{"formula": "cubic lanthanum monobromide", "sg": "Pm-3m, #221", "xc": "GGA-PBE", "volume [Å3/atom]": 27.3}
{"formula": "IrO2F3", "sg": "C2/m", "xc": "r2SCAN+D4", "volume [Å3/atom]": 13.9}